Simulation summary

Calculations on Sc3CuSn3 [C2/m] with DFT (r2SCAN) yield a states at the Fermi level of 0.58 per eV per atom.
Calculations on Mg6RuGa2 [P-62m] with DFT (r2SCAN) yield a net magnetic moment of 0.1 μB per atom.